r²SCAN run on As1 Ga1 La1 Ni2 in P4/nmm, no. 129 finished: Ga 4s PDOS per atom integrated over occupied states = 1.2, gallium 4s band centre (filled states only, Fermi level at zero) = -6.48 eV, Ga 4p PDOS per atom integrated over occupied states = 2.3, gallium 4p band centre (filled states only, Fermi level at zero) = -2.93 eV, As 4s PDOS per atom integrated over occupied states = 1.5, arsenic 4s band centre (filled states only, Fermi level at zero) = -11.59 eV
r²SCAN run on C4 Fe5 Y2 in Fmmm, no. 69 finished: 400–700 nm absorption cross section per volume of a sphere in water in the small-particle limit = 13 μm²/μm³, 700–1350 nm absorption cross section per volume of a sphere in water in the small-particle limit = 5.0 μm²/μm³